Simulation summary

Calculations on Ni₃As₂(110) (P4̄m2) (spin-unpolarized) with r²SCAN yield a workfunction of 4.8 eV.
Calculations on ErCd₄(001) (Imma) with r²SCAN yield a workfunction of 4.1 eV.
Calculations on BaRhCd(001) (C2/m) with r²SCAN yield a workfunction of 1.9 eV.
With r²SCAN, we obtain for Sc₂Pd₃Ga(112̄0) (P3̄m1) a workfunction of 3.9 eV.
With r²SCAN, we obtain for Sr₃Cu₄Zn₄(107) (Immm) a workfunction of 3.1 eV.
With r²SCAN+rVV10, we obtain for In₂S(0001) (R3̄m) a workfunction of 3.8 eV.
With r²SCAN, we obtain for Ti₃C₂P(101̄0) (P6₃/mmc) a workfunction of 4.5 eV.
Calculations on InBi(111) (Fm3̄m) with r²SCAN+rVV10 yield a workfunction of 4.4 eV.
Calculations on TiNb₄Mo₃(112̄0) (R3̄m) with PBEsol yield a workfunction of 4.6 eV.
With r²SCAN, we obtain for HfFeAl(010) (Cmcm) a workfunction of 4.0 eV.
With r²SCAN, we obtain for SrMgSn(101) (Pnma) a workfunction of 2.6 eV.
Calculations on Dy(101̄5) (P6₃/mmc) with r²SCAN+rVV10 yield a workfunction of 2.9 eV. Measurements on Dy (A3 (hcp), P63/mmc) find a work function of 3.09 eV (thermionic).
Calculations on MnCo₃Ge₂(112̄0) (P3̄m1) with r²SCAN yield a workfunction of 4.5 eV.
With r²SCAN, we obtain for TaNiB₂(001) (Pnma) (spin-unpolarized) a workfunction of 4.9 eV.
With r²SCAN, we obtain for V₄MoMn(110) (P4/mmm) a workfunction of 4.6 eV.
With r²SCAN, we obtain for the (111) surface of ZrIr (Cmcm) a workfunction of 3.9 eV.
Calculations on the (10-10) surface of Zr6FeBi2 (P-62m) with r²SCAN yield a workfunction of 3.7 eV.
With r²SCAN, we obtain for Fe₅AlSi₄(105) (P4/mmm) (spin-unpolarized) a workfunction of 4.9 eV.
With r²SCAN, we obtain for PrAgAl₂(101̄7) (R3̄m) a workfunction of 3.8 eV.
With r²SCAN, we obtain for MoMn₂B₄(013) (Immm) a workfunction of 4.0 eV.
Calculations on MnOs₃(101̄3) (P6₃/mmc) with r²SCAN yield a workfunction of 4.8 eV.
Calculations on In₅Bi₂Te(112) (I4/mcm) with r²SCAN+rVV10 yield a workfunction of 4.2 eV.
Calculations on Pb₃Te₄(112̄3) (R3̄m) with r²SCAN+rVV10 yield a workfunction of 4.7 eV.
With PBEsol, we obtain for the (0001) surface of Ta2Cr2C3 (R-3m) (no spin) a workfunction of 4.4 eV.